{"compound": "MgAgBi", "space_group": "P4/nmm", "system": "(001) surface, 20.6 Å film", "method": "DFT-HSE06", "remark": "doubtful: it includes the strain energy of another functional's geometry", "surface formation energy [J m-2]": 0.30}
{"compound": "NiAlNO", "space_group": "P4/nmm", "system": "(101) surface, 15.6 Å film", "method": "DFT-r2SCAN", "surface formation energy [J m-2]": 0.78}
{"compound": "D019 Co3Pt(0001) surface", "system": "6.1 Å film", "method": "r2SCAN+rVV10", "surface formation energy [J m-2]": 2.39}
{"compound": "Al6 Co5 Ru1(010) surface", "space_group": "No. 65", "system": "18.1 Å film", "method": "DFT-HSE06", "remark": "doubtful: it includes the strain energy of another functional's geometry", "surface formation energy [J m-2]": 2.75}
{"compound": "MgZn2-type YbCd2(10-10) surface", "system": "15.4 Å film", "method": "DFT-r2SCAN", "surface formation energy [J m-2]": 0.83}
{"compound": "Hf2PtGe2", "space_group": "C2/m", "system": "(010) surface, 6.1 Å film", "method": "SevenNet-0 (machine-learned potential)", "surface formation energy [J m-2]": 1.49}
{"compound": "Sc5SbSe5", "space_group": "C2/m", "system": "(100) surface, 11.5 Å film", "method": "TM", "remark": "doubtful: it includes the strain energy of another functional's geometry", "surface formation energy [J m-2]": 1.44}
{"compound": "As1 Be1 H1 Sr1(11-20) surface", "space_group": "No. 156", "system": "7.9 Å film", "method": "PBEsol+D3(BJ)", "remark": "doubtful: it includes the strain energy of another functional's geometry", "surface formation energy [J m-2]": 1.30}
{"compound": "Cs2OsCl6", "space_group": "Fm-3m", "system": "(110) surface, 10.8 Å film", "method": "DFT-r2SCAN", "surface formation energy [J m-2]": 0.10}
{"compound": "GdFe2B2", "space_group": "I4/mmm", "system": "(100) surface, 3.6 Å film", "method": "DFT-PBEsol", "surface formation energy [J m-2]": 2.44}
{"compound": "post-perovskite calcium metastannate(110) surface", "system": "9.0 Å film", "method": "mBEEF", "remark": "doubtful: it includes the strain energy of another functional's geometry", "surface formation energy [J m-2]": 1.62}
{"compound": "ordered HgS0.5Se0.5(110) surface", "space_group": "No. 122", "system": "12.7 Å film", "method": "PET-OMAD-S (machine-learned potential)", "surface formation energy [J m-2]": 0.19}